Simulation summary

Compound & Case & Theory & Remark & Result \\
\hline
gaseous Fe(acac)3⁺ & triplet, cation of: tris(acetylacetonato)iron & ωB97X-D3(BJ) & a ground state's spin is unsure & shortest Fe-O distance (center to ligand) 1.840 Å; longest Fe-O distance (center to ligand) 1.866 Å; smallest O-Fe-O angle 88 degrees; largest O-Fe-O angle 178 degrees \\
excess Ge atom in non-crystalline W64B20N16 & geometry-optimized from the largest cavities, site average & PBEsol on r²SCAN geometries & the same calculation in r2SCAN missed its lab check; a learned potential made the glass; a lower path may be missing; the glass settled further at some sites; single hops understate the barrier to diffusion & barrier of the easiest single hop 1.81 eV; solution energy at the easiest hop's saddle (against bulk Ge) 2.42 eV \\